First-principles data

Compound & Symmetry & Case & Theory & Remark & Result \\
\hline
hexagonal-diamond Ge & - & Be at a substitutional site (Be_Ge), 25% Be-doped & PBEsol & - & calculated gap between the highest occupied and lowest unoccupied levels 0.000 eV \\
BeCu2SnS4 & I-42m & As substituting for S, 1 in 16 & PBEsol & - & calculated gap between the highest occupied and lowest unoccupied levels 0.000 eV \\
Ag₂CuAsO₄ & P1, No. 1 & Cd-for-Cu substitution (Cd_Cu), 20% Cd-doped & OFR2 & - & calculated gap between the highest occupied and lowest unoccupied levels 0.000 eV \\
TaNb₅As₂P₄ & P1, No. 1 & neutral vacancy on the Ta sublattice (V_Ta), simulation box of 48 atoms & optB88-vdW & - & calculated gap between the highest occupied and lowest unoccupied levels 0.000 eV \\
Ge₅C & P-3m1, No. 164 & As-for-Ge substitution (As_Ge) (site 4 of 5), sublattice concentration 1/40 & HSE06 & doubtful: the cell isn't fully relaxed & calculated gap between the highest occupied and lowest unoccupied levels 0.000 eV \\
TiIn₇As₅Sb₃ & Cm, No. 8 & near configuration & r2SCAN & - & calculated gap between the highest occupied and lowest unoccupied levels 0.000 eV \\
SbTe & P-3m1, No. 164 & Pt-for-Sb substitution (Pt_Sb) (site 3 of 3), sublattice concentration 1/18 & HSE06+D3(BJ) & - & calculated gap between the highest occupied and lowest unoccupied levels 0.000 eV \\
H₈CdCuO₄Cl₄ & P-1, No. 2 & neutral vacancy on the H sublattice (V_H) (site 3 of 4), simulation box of 36 atoms & HSE06 & - & calculated gap between the highest occupied and lowest unoccupied levels 1.789 eV; total spin magnetic moment of the cell 1 μ_B; largest local spin magnetic moment μ_spin 0.731 μ_B \\
HfSn₃S₇Se & Cm, No. 8 & Sb-for-S substitution (Sb_S) (site 5 of 7), sublattice concentration 1/14 & r2SCAN+D3(BJ) & - & calculated gap between the highest occupied and lowest unoccupied levels 0.000 eV \\
HgZnSTe & P3m1, No. 156 & neutral vacancy on the Zn sublattice (V_Zn) (site 1 of 3), simulation box of 36 atoms & PBEsol & - & calculated gap between the highest occupied and lowest unoccupied levels 0.000 eV \\
Li₆CuB₄O₁₀ & P1, No. 1 & - & HSE06 & - & calculated gap between the highest occupied and lowest unoccupied levels 4.246 eV; largest local spin magnetic moment μ_spin 0.750 μ_B \\
hexagonal YGaO₃ & P6₃cm, No. 185 & Se-for-Ga substitution (Se_Ga), sublattice concentration 1/6 & r2SCAN & - & calculated gap between the highest occupied and lowest unoccupied levels 0.714 eV \\
BaZrWN₄ (barium zirconium tungsten nitride) & P2₁/m, No. 11 & neutral W-on-Zr antisite defect (W_Zr), simulation box of 28 atoms & DD-RSH-CAM & - & calculated gap between the highest occupied and lowest unoccupied levels 1.615 eV \\
SnGe₉Si₂ & Cm, No. 8 & - & LDA & - & calculated gap between the highest occupied and lowest unoccupied levels 0.039 eV \\
Sc₃In₃AlN₇ (scandium indium aluminum nitride) & R3m, No. 160 & neutral vacancy on the N sublattice (V_N) (site 3 of 7), simulation box of 42 atoms & PBEsol & - & calculated gap between the highest occupied and lowest unoccupied levels 0.000 eV \\
Zn5S3Se2 & R3m & P substituting for S (site 2 of 3), 16.7% P & r2SCAN & - & calculated gap between the highest occupied and lowest unoccupied levels 0.000 eV \\